DFT results

Calculations on an N atom (bonded to 2 Si and 2 Ni of the surface) of reacted NF3 (split into N (on Ni and Si) and 3 × F (on Si)) on bare NiSi(010), in the setting Pnma, whose b is the shortest axis (coverage 0.89 per nm²) with PBEsol ΔSCF on r2SCAN+rVV10 geometries (remark: not checked against measurements; the thin slab distorts; the surface is metastable, as it has a lower form; other products may be lower) yield a ΔEB(N 1s) relative to N bound to 3 F in NF3(g), with the adsorbate-free work function φ added to the Fermi-referenced EB of -12.32 eV. With rev-vdW-DF2, we obtain for the reaction CH3NC(CH3)O* + O* → CH3C(O)NCH2* + OH* on the Ir(111) surface (remark: this method missed its lab check) an energy barrier measured from the isolated adsorbed reactants of 1.52 eV.